DFT results

According to hybrid DFT (HSE06), the (100) face of IrSn4 (P4/nbm, no. 125) (d_slab = 6.3 Å) has a mean density of states in a window of roughly ±0.2 eV centred on EF of 0.461 states/eV per atom.

At the v2-sregTM level, the (001) face of BaCuSe3Sn (P21/m, no. 11) (d_slab = 8.6 Å) shows a mean density of states in a window of roughly ±0.2 eV centred on EF of 0.601 states/eV per atom.

At the DFT (r2SCAN) level, the (11-20) face of La2PdPt3Sn2 (P3m1, no. 156) (d_slab = 11.5 Å) shows a mean density of states in a window of roughly ±0.2 eV centred on EF of 0.645 states/eV per atom.

At the DFT (PBEsol) level, the (110) face of Au3Y4Zn (P4/mmm, no. 123) (d_slab = 10.1 Å) shows a mean density of states in a window of roughly ±0.2 eV centred on EF of 0.805 states/eV per atom.

At the DFT (PBEsol) level, the (101) face of manganese aluminum (MnAl) (P4/mmm, no. 123) (d_slab = 8.5 Å) shows a mean density of states in a window of roughly ±0.2 eV centred on EF of 0.792 states/eV per atom, a spin polarization P close to the Fermi level of -37.17 % and a maximum site-projected spin moment of 2.730 μB.

At the DFT (PBEsol) level, the (10-10) surface of MgSc3In2 (P-3m1) (8.6 Å film) shows a mean density of states in a window of roughly ±0.2 eV centred on EF of 1.097 states/eV per atom.

At the DFT (LDA) level, a (001) film of Ni4Rh3 (film thickness ~12 Å, {100}-oriented with respect to the parent cubic axes, Co in place of the outermost Rh) shows a mean density of states in a window of roughly ±0.2 eV centred on EF of 1.628 states/eV per atom, a spin polarization P close to the Fermi level of -54.60 % and a maximum site-projected spin moment of 1.833 μB.

At the DFT (r2SCAN) level, SrScAs (P4/nmm) shows a mean density of states in a window of roughly ±0.2 eV centred on EF of 0.705 states/eV per atom.